Na2Si6O13 (Aea2)
functional: HSE06
calculated minimum direct band gap: 6.78 eV

Mg6ScHf5N12 (P2/m)
functional: r²SCAN
magnetic moment: 0.00 Bohr magnetons per atom

Ni2Te (R3m, rhombohedral)
functional: r²SCAN
mean atomic volume: 16.9 A^3/atom

La3GdO4Cl4 (Pmm2, orthorhombic)
functional: r²SCAN
bulk elastic modulus: 76 GPa

Ni4Zn2GaGe (P4/mmm)
functional: r²SCAN
magnetic moment: 0.00 Bohr magnetons per atom

ordered In1.5Ga0.5O3 (Ia-3, cubic)
functional: HSE06
formation energy per atom: -1.67 eV per atom

Zr2Au2C (P-3m1, trigonal)
functional: r²SCAN
magnetic moment: 0.00 Bohr magnetons per atom

LaAl2N3 (Cmc21, orthorhombic), neutral N vacancy defect (v_N)
functional: the RPA on a vacancy (on r2SCAN's orbitals, as a correction to PBEsol)
RPA-corrected nitrogen vacancy formation energy: 4.13 eV

La15Pt44B16 (I4mm, tetragonal)
functional: r²SCAN
magnetic moment: 0.00 Bohr magnetons per atom

NaAu3TiTe4 (P-43m, cubic)
functional: r2SCAN+rVV10
magnetic moment: 0.00 Bohr magnetons per atom

InNHF (P-3m1)
functional: HSE06+D3
magnetic moment: 0.00 Bohr magnetons per atom

Ba4Sr3O2(O2)5 (I4/mmm, tetragonal), (001) surface
functional: r²SCAN
remark: from the mean of two faces 0.3 eV apart; the crystal distorts in a learned potential
semilocal ionisation potential IP = E_vac − EV: 4.60 eV
semi-local DFT electron affinity (EA): 1.90 eV

Au4Ga2Ge7 (Amm2, orthorhombic)
functional: r²SCAN
mean atomic volume: 21.3 A^3/atom

Ti6MnCu4Cd2 (I4/mmm, tetragonal), (001) surface, NSP calculation
functional: r²SCAN
vacuum work function: 3.53 eV

orthorhombic CaHfO3, NSP calculation
functional: r²SCAN
ρ: 6.98 g cm⁻³
cohesive energy of the solid: 7.05 eV per atom

Ni24OsSi7 (Pm-3m, cubic)
functional: r²SCAN
mean atomic volume: 10.6 A^3/atom

NbMoInB2 (Immm)
functional: r2SCAN+rVV10
calculated bandgap energy: 0.00 eV

NaTbS2 (R-3m, rhombohedral), (0001) surface
functional: r²SCAN
surface energy per unit area: 0.56 J/m²

KMnSiO2F4 (P-1)
functional: r2SCAN+U
calculated minimum direct band gap: 1.88 eV

NaScTe2 (R-3m)
functional: r2SCAN+rVV10
ρ: 4.72 g cm⁻³
energy above the lowest-energy combination of other phases: -95 meV/atom
cohesive energy of the solid: 4.00 eV per atom

InAl4 (R-3m), (001) surface
functional: r²SCAN
surface energy per unit area: 0.41 J/m²

BaY2Te4 (I-42d, tetragonal), (110) surface
functional: r2SCAN+rVV10
remark: may be polar
surface energy per unit area: 0.61 J/m²

SrY2Al2Ge2Te3 (Cm, monoclinic), (011) surface
functional: r2SCAN+rVV10
surface energy per unit area: 0.70 J/m²

merenskyite (PdTe2), (0001) surface, sites: 1
functional: RPA, on RPBE's structures
oxygen adsorption energy in the random phase approximation: 1.90 eV
OH adsorption energy (RPA): 0.97 eV
RPA adsorption energy of O relative to that of OH: 0.93 eV